First-principles data

r2SCAN+rVV10 predicts that bis(cyclopentadienyl)cobalt adsorbed on a full inhibitor layer of aniline (bound by aniline → C6H6N* + ½ H2; 1.9 per nm²), less one molecule per cell, on clean Ru(0001) (cell footprint 1.57 nm²) (remark: not checked against measurements) has an energy change on adsorption of the intact molecule (negative if bound) of -1.57 eV.
r2SCAN+rVV10 predicts that tetrakis(dimethylamido)hafnium adsorbed on a full inhibitor layer of butanethiol (bound by BuSH → C4H9S* + H*; 0.8 per nm²) on amorphous HfO2 with no terminating surface groups (cell footprint 1.19 nm²) (remark: not checked against measurements; one patch of a glass that a learned potential made) has an energy change on adsorption of the intact molecule (negative if bound) of -3.26 eV.